Simulation summary

| crystal | symmetry | system | method | electronic density of states near the Fermi level (within about 0.4 eV) [states/eV per atom] |
|---|---|---|---|---|
| MoNb$_{3}$S$_{7}$Se | R3m | - | HISS | 0.471 |
| GeHfPt | P31m | neutral hafnium vacancy, supercell of 27 atoms | HSE06 | 0.289 |